| Crystal | Symmetry | System | Functional | Result |
|---|---|---|---|---|
| La1 Rh1 Sn1 | P31m, No. 157 | Bi_Sn center, 1 in 9 | HSE06 | DOS near EF (about ±0.4 eV) 0.496 states/eV per atom |
| TiAu2 | I4/mmm | Sc substituting for Au, 1 in 18 | r²SCAN | DOS near EF (about ±0.4 eV) 0.556 states/eV per atom; spin polarization P close to the Fermi level 42.51 %; net spin magnetisation per cell 8.379 Bohr magnetons; largest on-site spin moment 0.986 Bohr magnetons |
| ordered TiTa2.5Nb0.5 | I4/mmm, No. 139 | neutral V_Ta center (next to 8 Ta), 32-atom cell | r²SCAN | DOS near EF (about ±0.4 eV) 1.357 states/eV per atom |
| As1 Pd1 Y1 | P4/nmm, No. 129 | Sb_As center, 1 in 8 | r²SCAN+SOC | DOS near EF (about ±0.4 eV) 0.117 states/eV per atom |